First-principles data

Formula	Space group	System	Functional	Remark	Result
NbMo2TaS8	P-6m2	-	PBE+D3(BJ)	doubtful	density of states within about 0.4 eV of the Fermi level 0.343 states/eV per atom
MgFeCr4O8	Imm2, no. 44	+1.5% uniaxial strain along [100], other dimensions held	r2SCAN meta-GGA	-	largest spin moment on one atom 3.574 μB
PbMnS3	P63mc, no. 186	-	MACE-MPA-0 (machine-learned potential)	-	lowest optical phonon at the zone centre (negative if imaginary) -87.13 cm⁻¹
TiSO5	Pnma	-	DFT (PBE)	-	theoretical band gap 2.19 eV
GdYO3	P3m1, no. 156	-	DFT-LDA	-	largest spin moment on one atom 6.773 μB
Zn2SSe	P63mc, no. 186	+1% biaxial strain in the (0001) plane	DFT (PBE)	-	lowest optical phonon at the zone centre (negative if imaginary) 48.09 cm⁻¹
Cu3Au-type PdCu3	-	started as P4/mmm (form 2)	DFT-LDA	-	density of states within about 0.2 eV of the Fermi level 0.343 states/eV per atom
CrNbS4	Cmmm, no. 65	+1% uniaxial strain along [001]	DFT (PBEsol)	-	net magnetic moment 0.42 μB per atom
WPt2O6	-	sheet	RPBE	-	density of states within about 0.2 eV of the Fermi level 0.830 states/eV per atom
Bi2Te2Se	-	sheet	HSE06@PBE	-	theoretical band gap 1.48 eV
SnGeO4	Pmn21, no. 31	-2.4% biaxial strain in the (001) plane	GW (G0W0 from PBEsol)	-	theoretical band gap 2.56 eV
TiCoPtAl	Pmmm, no. 47	-	MACE-MPA-0 (machine-learned potential)	without LO-TO splitting	highest zone-center phonon frequency 340 cm⁻¹